wurtzite ZnO, Os replacing Zn, in its lowest form at each charge / DD-r2SCAN (remark: not checked against measurements) / minimum principal component of the elastic dipole tensor, charge state +2, Fermi level at the valence band maximum (positive for expansion): 7.0 eV / intermediate principal double-force moment of the defect (elastic dipole, positive = expansive), charge +2, Fermi level at the top of the valence band: 12.7 eV / largest elastic dipole eigenvalue at charge +2, Fermi energy at the valence-band maximum (positive if the lattice expands): 12.7 eV
bare β-Ga₂O₃(010), ordered monolayer of the carboxylic acid C11H5F17O2 (R-COOH → RCOO* + H*, R = 1H,1H,2H,2H-perfluorodecyl, H* on a surface anion), 1.46 molecules per nm², 1 per cell / r2SCAN+rVV10 on rev-vdW-DF2 geometries (remark: not checked against measurements; the uncoated surface has a lower, rebuilt form) / ΔE_rxn per molecule (vs uncoated surface + gas, negative if favourable): -4.40 eV
amorphous InGaZnO₄ generated with a cooling rate of 270 K/ps, O atom (of a hydroxyl; neighbours Ga at 1.85 Å (which has 4 O), Ga at 1.99 Å (5 O); H at 0.982 Å; 0.98 Å from the defect) at interstitial H (charge +1; as a hydroxyl; nearest metals Ga at 2.3 Å, Zn at 2.5 Å, Zn at 2.6 Å, Ga at 2.6 Å and Zn at 2.8 Å), 1 eV broadening, energy scale calibrated to ZnO's measured peak / r2SCAN with a full core hole (remark: not checked against measurements; a learned potential made the glass; includes a lasting rearrangement of the glass) / peak absorption cross section at the oxygen K edge (1st peak out of 4): 1.21 Mb / σ_abs at O K-edge peak 2 of 4: 1.06 Mb / O K-edge absorption cross section at the 3rd of 4 peaks: 0.57 Mb / O K-edge absorption cross section at the 4th of 4 peaks: 0.57 Mb
wurtzite CdSe (P6₃mc) containing 1.1×10²¹ cm⁻³ of I on the Se site (6.25% substitution), periodic array of neutral dopants, at the undoped r2SCAN+rVV10 lattice, no spin-orbit coupling / TASK on r2SCAN geometries (remark: the same calculation in HSE06 missed its lab check) / EF − EV: 3.346 eV / upward shift of the absorption onset energy: 1.316 eV / electron effective mass from the plasma frequency: 0.475 m_0 / bare free-carrier plasmon energy: 1.79 eV
first-order saddle point of the gas-phase ligand-exchange reaction RuF₅ + SiH₃N(CH₃)₂ -> Ru(N(CH₃)₂)F₄ + SiH₃F, quartet path / ωB97X-D3(BJ) / r(Si–F) for the bond being formed: 1.80 Å / MBO of the forming Si–F bond: 0.62
reaction MoH2Cp2* → MoHCp2* + H* on Mo(321) precovered with 1.8 (Cp) per nm², 1.67 nm² cell / harmonic transition-state theory on rev-vdW-DF2 (remark: this method missed its lab check on clean surfaces' barriers; any barrier to entering the layer is left out; may be too fast, as any rise to the separated fragments isn't counted) / log10 of the reactive uptake coefficient at 300 °C, excluding site blocking by the layer: 0.0
Si₃N₄/Al₀.₂₅Ga₀.₇₅N structure with polar interfaces, Al atom (bonded to 4 N at 1.80 to 2.00 Å; 1.8 Å from the defect's centre; 1.3 Å into the Al0.25Ga0.75N from the interface at the N face (000-1) of Al0.25Ga0.75N) at an N dangling bond (backed by two Al and one Ga) (charge -1; 0.9 Å into the Al0.25Ga0.75N from the interface at the N face (000-1) of Al0.25Ga0.75N) in a stack / HSE06 ΔSCF (remark: atoms' shifts narrowly missed their lab check; one small model of the interface; the frozen core made Al's shifts 12% off in test molecules) / XPS binding-energy shift of Al 2p from the same atom's defect-free value: -1.07 eV
amorphous In-Ga oxide (In:Ga = 2:1), Ga atom (neighbours O at 1.91, 1.92, 1.94 and 2.08 Å; H at 1.65 Å; nearest metal In at 3.15 Å; 1.65 Å from the defect) at an O vacancy holding one H (charge -1; as H on metal; the missing O was bonded to 1 In and 2 Ga; nearest metals Ga at 1.8 Å, Ga at 2.0 Å, In at 2.4 Å, Ga at 2.8 Å and In at 3.1 Å) / r²SCAN (remark: such values missed their lab check; a learned potential made the glass; it may ionize in a larger cell; metals trap two of the electrons, and in HSE06 such forms are almost never as stable as charge +1) / ⁷¹Ga quadrupole coupling constant (C_Q): 14.9 MHz / η (EFG): 0.82
bare Pt(111) surface, B atom (in B2H3; bonded to 2 H and B, and to 2 Pt of the surface; one of 2 alike) of reacted B2H6 (split into B2H3 (on Pt) and 3 × H (on Pt)), coverage 0.94 per nm² / PBEsol ΔSCF on r2SCAN+rVV10 geometries (remark: not checked against measurements; other products may be lower) / vacuum-referenced B 1s binding-energy shift (work function of the adsorbate-free surface added) vs. gas-phase B₂H₆ (B bonded to 4 H and B): -2.10 eV
free-standing (001) slab of polar orthorhombic (Pca21) ZrO₂ with 6 cation layers, polar axis c, 1×2 cell, with 2 × (OH⁻ added on the positive face and H⁺ added on the negative face), doped with 1 La for Zr and 1 interstitial H per 53 Å² cell, dopants in the middle layers / r2SCAN+rVV10 (remark: not checked against measurements; sensitive to the arrangement of H; the k-mesh can miss a band edge) / ionization potential of the positively poled surface: 6.81 eV / ionization energy (IE) at the face with negative polarization charge: 6.95 eV / EA (positive polar face): 2.86 eV / depth of the conduction band minimum below the vacuum level of the negative polar face: 3.00 eV / calculated E_gap (counting any surface states): 3.95 eV
bare InP(110), etch step COF2(g) → COF (on 1 P) + F (on 1 In) (COF2 breaking its C-F bond), 1.47 nm² cell / ωB97M-V//r2SCAN+rVV10 (remark: not checked against measurements; the path starts from an adduct; the saddle covers only a later part of the step) / barrier height measured from the adsorbed state: 0.08 eV / TS energy relative to separated reactants: -0.48 eV / effective activation energy Ea,eff (largest uphill climb from any state to a later one): 0.08 eV
pristine Rh(111), band of the symmetric Mo-O stretch of O bonded to Mo and Rh (one mode per cell) at the reacting site before the step MoO2Cl* → MoO2* + Cl* (earlier: MoO2Cl2 dissociates at its bond to Cl), 1.0 nm² cell / r2SCAN+rVV10 (remark: such values missed their lab check in r2SCAN+rVV10) / harmonic vibrational wavenumber ν̃: 822 cm⁻¹